{"compound": "ordered Si0.25Ge0.75O2", "space_group": "C2", "method": "revPBE", "remark": "doubtful: it includes the strain energy of another functional's geometry", "energy of mixing from SiO2 and GeO2 in the P41212 structure [meV/atom]": 8.348}